{"compound": "orthorhombic Fe2PtNi5", "space_group": "Pmm2", "system": "+1% [001] uniaxial strain", "method": "PBEsol", "distance from nickel to the furthest atom in its first coordination sphere [angstrom]": 2.586, "mean lateral strain ε_lat [%]": -0.360}
{"compound": "MoPt2-type VNi2", "system": "-0.75% isotropic strain within the (010) plane", "method": "PBEsol", "distance from nickel to the furthest atom in its first coordination sphere [angstrom]": 2.508, "strain component in the direction normal to (010) [%]": 0.996}